DFT results

* V_O filled by one H in amorphous Sn-Zn-O, Sn:Zn = 1:1, mean over sites, Fermi level at the conduction band minimum, against ½O2 and ½H2: hybrid DFT (HSE06) (remark: a learned potential made the glass; not checked against measurements) formation energy (charge +1) 2.96 eV
* the reaction MoOCl4* → MoOCl3* + Cl* on Mo(321) precovered with 7.2 CO per nm², 1.11 nm² cell: r2SCAN+rVV10//rev-vdW-DF2 (remark: the same calculation in rev-vdW-DF2 missed its lab check on clean surfaces' barriers; the layer rearranges into a higher form than its reference, and a lower one may exist) energy of the transition state less that on the clean surface, both relative to the gas 3.05 eV